{"formula": "Sn2Ga3IrScY2", "sg": "Amm2", "xc": "DFT-r2SCAN", "calculated band gap [eV]": 0.0}